Calculated properties

formula; space group; theory; result
K₂YGaI₆; R3; r2SCAN+rVV10; computed minimum direct band gap with spin-orbit coupling 2.82 eV
K₃PrTb₂O₆; C2/m; DFT-r2SCAN; "hole effective mass m_h* at 3° from [100] 2.2 m0; m_h* (∥ b) 2.5 m0; hole effective mass at 3° from the normal to the ab plane 8.5 m0"
NaYbMnS₃; P2₁/m; DFT-r2SCAN; formation energy per atom -1.57 eV/atom
MoCo₂Pt; I4̄m2; DFT-r2SCAN; "closest Co–Pt contact distance 2.63 Å; closest Mo–Co contact distance 2.63 Å"
Ca₂PtAu₂; C2/m; DFT-r2SCAN; "real dielectric function ε_1(633 nm) 1.5; dielectric loss factor ε″ at 633 nm wavelength 14"
La₂Pd₂Ga; Immm; DFT-r2SCAN; "number of electrons in occupied 5d states per La atom 2.1; E_F-referenced center of mass of the occupied La 5d partial DOS -2.18 eV; number of electrons in occupied 4f states per La atom 0.2; E_F-referenced center of mass of the occupied La 4f partial DOS -1.91 eV; number of electrons in occupied 4d states per Pd atom 9.2; E_F-referenced center of mass of the occupied Pd 4d partial DOS -3.39 eV"
Sr₂LaF₇; R3m; r2SCAN shifted to the HSE06 gap; "photon energy hν at the 1 per micron onset of direct absorption 7.96 eV; computed absorption onset relative to the band gap 0.06 eV; photon energy hν at the 10 per micron onset of direct absorption 9.07 eV; absorption coefficient at 589 nm from direct transitions 0.00 per μm; ideal solar cell efficiency η (thickness L = 0.5 μm, direct absorption) 0.0 %"
LiYO₂; Pnma; DFT-r2SCAN; formation energy per atom -3.17 eV/atom